compound	space group	method	remark	mixing energy relative to ScBi$_2$S$_4$Cl and ScBi$_2$Se$_4$Cl in the C2/m structure [meV atom⁻¹]
ScBi$_2$Se$_3$SCl	Cm, #8	DFT-LDA	doubtful: it includes the strain energy of another functional's geometry	-1.405